First-principles data

Crystal & Case & Method & Remark & Closest N···H contact, N of the molecule to H of the surface [Å] & net charge of the adsorbed molecule by Bader charge analysis [e] \\
\hline
model SiOCH: methylated a-SiO2, 2.8 Si-CH3 nm⁻², 1.4 OH nm⁻² & (dimethylamino)dimethyl(octyl)silane adsorbed, simulation cell cross-section 2.90 nm² & r²SCAN+rVV10 & one patch of a glass that a learned potential made; the slab may have a lower form & 1.63 & 0.10 \\
OH- and NH-terminated β-Si3N4(0001) (6.0 OH/nm², 6.0 NH/nm²) & (ethylcyclopentadienyl)(pyrrolyl)ruthenium adsorbed, simulation cell cross-section 1.50 nm² & r²SCAN+rVV10 & the slab has a lower form & 1.63 & 0.09 \\